1. LiZnPS4 (lithium zinc thiophosphate) [#82], (001) biaxial strain, ε = -1.5%: GGA-PBEsol (remark: without LO-TO splitting) highest optical phonon frequency at Γ 542 cm-1
2. Na3Cl2Br [#139], (110) biaxial strain, ε = +2%: GGA-PBEsol (remark: without LO-TO splitting) highest optical phonon frequency at Γ 200 cm-1
3. TiW [#221], ε = +2.4% along [111], all other strain components zero: r²SCAN (remark: without LO-TO splitting) highest optical phonon frequency at Γ 241 cm-1
4. LaYAl2O6 [#44]: MACE-MPA-0+D3(BJ) (machine-learned potential) (remark: without LO-TO splitting) highest optical phonon frequency at Γ 750 cm-1
5. YGaAl2N4 [#47]: MACE-MPA-0 (machine-learned potential) (remark: without LO-TO splitting) highest optical phonon frequency at Γ 700 cm-1
6. Heusler LuCu2In: PET-MAD-S 1.6 (machine-learned potential) (remark: without LO-TO splitting) highest optical phonon frequency at Γ 164 cm-1
7. Mo3NbS5Se3 [#156]: GFN1-xTB (tight binding) (remark: doubtful: it relaxed to a cell whose proportions differ from the given one's by over 8%; without LO-TO splitting) highest optical phonon frequency at Γ 399 cm-1
8. VZr7N8 [#164]: SevenNet-0 (machine-learned potential) (remark: without LO-TO splitting) highest optical phonon frequency at Γ 485 cm-1